Calculated properties

Ti9N (space group P63/mcm) / r2SCAN meta-GGA / formation energy from the elements -0.42 eV per atom
MgZnSeS (space group P3m1) / r2SCAN meta-GGA / formation energy from the elements -1.24 eV per atom
ThCr2Si2-type ScCo$_{2}$Si$_{2}$ / DFT (PBE) / formation energy from the elements -0.79 eV per atom
Rb2KRhF6 (space group Fm-3m) / r2SCAN meta-GGA / formation energy from the elements -2.63 eV per atom
SrNiF$_{4}$ (space group Cmc2$_{1}$) / r²SCAN+U / formation energy from the elements -3.27 eV per atom
Be$_{3}$Al$_{2}$Si$_{5}$C$_{8}$ (space group P3m1) / r2SCAN meta-GGA / formation energy from the elements -0.23 eV per atom
Pd5As (space group C2/m) / DFT (PBE) / formation energy from the elements -0.27 eV per atom
strontium bromate (space group Cc) / r2SCAN meta-GGA / formation energy from the elements -0.73 eV per atom
Na$_{4}$Pt$_{7}$Tl$_{2}$ (space group R$\bar{3}$m), spin polarisation off / r2SCAN meta-GGA / formation energy from the elements -0.29 eV per atom
potassium hexabromoosmate (space group C2/m) / r2SCAN meta-GGA / formation energy from the elements -1.06 eV per atom
TiNbInB$_{2}$ (space group P3m1), spin polarisation off / DFT (PBE) / formation energy from the elements -0.66 eV per atom
LiBaCa$_{3}$C$_{6}$N$_{3}$ (space group R3m) / r2SCAN meta-GGA / formation energy from the elements -0.59 eV per atom
CaMn4O8 (space group C2/m) / r²SCAN+U / formation energy from the elements -2.17 eV per atom
Rb$_{2}$Co$_{3}$O$_{2}$(SO$_{4}$)$_{2}$ (space group C2/m) / r2SCAN meta-GGA / formation energy from the elements -1.48 eV per atom
EuZnSn (space group P6$_{3}$/mmc) / r2SCAN meta-GGA / formation energy from the elements -0.62 eV per atom
Rb$_{2}$MnTiCl$_{6}$ (space group Cm) / r²SCAN+U+rVV10 / formation energy from the elements -1.99 eV per atom
Cu$_{2}$CoSiO$_{5}$ (space group C2/m) / r²SCAN+U / formation energy from the elements -1.66 eV per atom
KCr$_{2}$F$_{6}$ (space group P$\bar{1}$) / r²SCAN+U / formation energy from the elements -2.96 eV per atom
TmOBr (space group P4/nmm) / r2SCAN meta-GGA / formation energy from the elements -3.27 eV per atom
LaEuO$_{3}$ (space group Pnma) / r2SCAN meta-GGA / formation energy from the elements -3.36 eV per atom
Cs$_{2}$Fe$_{2}$U$_{3}$O$_{13}$ (space group R$\bar{3}$m) / r²SCAN+U / formation energy from the elements -2.64 eV per atom
Ni$_{2}$NbO$_{3}$F$_{3}$ (space group Pmn2$_{1}$) / r²SCAN+U / formation energy from the elements -2.46 eV per atom
K$_{7}$Sr$_{2}$Ni (space group C2/m) / r2SCAN meta-GGA / formation energy from the elements 0.04 eV per atom
TlReO4 (space group I41/a) / DFT (PBE) / formation energy from the elements -1.59 eV per atom
NaGaSe$_{2}$ (space group I$\bar{4}$2d), spin polarisation off / DFT (PBE) / formation energy from the elements -0.86 eV per atom
Ge3TeSe2 (space group R3m) / r²SCAN+D4 / formation energy from the elements -0.16 eV per atom
Na$_{2}$(OH)$_{2}$·3H$_{2}$O (space group Cm) / r²SCAN+rVV10 / formation energy from the elements -1.22 eV per atom
Cr4Sb3AsO16 (space group Pmm2) / r²SCAN+U / formation energy from the elements -1.94 eV per atom
rhenium monoxide (space group Pm$\bar{3}$m) / DFT (PBE) / formation energy from the elements -0.43 eV per atom
LiSmOSe (space group P4/nmm) / DFT (PBE) / formation energy from the elements -2.36 eV per atom
CrTh$_{2}$VS$_{6}$ (space group P2$_{1}$/m) / r2SCAN meta-GGA / formation energy from the elements -1.83 eV per atom
MnFe2B3 (space group Pnma) / r2SCAN meta-GGA / formation energy from the elements -0.33 eV per atom